Formula	Symmetry	Method	Result
orthorhombic K$_{3}$VO$_{4}$ (potassium orthovanadate)	Pnma	a learned potential, harmonic, on a structure that the potential relaxed and DFT didn't	frequency of the softest zone-centre optic mode with a machine-learning interatomic potential (negative when imaginary) -14 cm^-1; ω$_{max}$(Γ) (MLIP, no LO-TO splitting) 872 cm^-1; lowest phonon frequency at cell-doubling wavevectors from a machine-learning potential (negative if imaginary) -19 cm^-1; largest imaginary phonon frequency from a machine-learning potential (given as negative, 0 if none) -19 cm^-1; maximum phonon frequency (machine-learning potential) 895 cm^-1
cubic AuLiAs	F$\bar{4}$3m	PET-OMAD, harmonic (on a structure that the potential relaxed and DFT didn't)	frequency of the softest zone-centre optic mode with a machine-learning interatomic potential (negative when imaginary) 140 cm^-1; ω$_{max}$(Γ) (MLIP, no LO-TO splitting) 319 cm^-1; lowest phonon frequency at cell-doubling wavevectors from a machine-learning potential (negative if imaginary) 33 cm^-1; largest imaginary phonon frequency from a machine-learning potential (given as negative, 0 if none) 0 cm^-1; maximum phonon frequency (machine-learning potential) 327 cm^-1; average phonon frequency from a machine-learning interatomic potential 174 cm^-1